Simulation summary

When monoclinic Ca$_4$SnPbTe$_6$ (C2/m) is calculated with r2SCAN+rVV10 (remark: doubtful: it includes the strain energy of another functional's geometry), the alloy formation enthalpy from the Immm parent compounds Ca$_2$SnTe$_3$ and Ca$_2$PbTe$_3$ is 0.199 meV/atom.